First-principles data

We ran optB88-vdW on InAl4P2Sb3 in Cm, #8 and found that its harmonic mean of the directional hole effective masses is 0.345 mₑ. When CsRbScAgF6 in R3, #146 is calculated with BEEF-vdW (remark: doubtful), the harmonic mean of the directional hole effective masses is 2.712 mₑ. We ran rev-vdW-DF2 on a 2D sheet of 1T-hafnium(IV) sulfide (1 monolayer) and found that its harmonic mean of the directional hole effective masses is 0.251 mₑ. When a 2D sheet of MgSn3O4 in I4mm, #107 (1 monolayer) is calculated with DFT (r2SCAN) (remark: doubtful: differences from other cells or methods may come from unequal k-meshes, smearings or other settings), the harmonic mean of the directional hole effective masses is 2.663 mₑ. When Li4Pb2SnGeS4Se4 in P2, #3 is calculated with DFT-PBEsol, the harmonic mean of the directional hole effective masses is 0.565 mₑ. We ran vdW-DF2 on Ti3Fe2Ru4Si3 in Imm2, #44 (remark: doubtful: the gap is so narrow that the bands may be inverted) and found that its harmonic mean of the directional hole effective masses is 0.231 mₑ. When SrInBF6 in P1, #1 is calculated with vdW-DF (remark: doubtful), the harmonic mean of the directional hole effective masses is 3.048 mₑ. When SrCa2In2As4 in C2/m, #12 is calculated with DFT (r2SCAN) (remark: doubtful), the harmonic mean of the directional hole effective masses is 0.290 mₑ.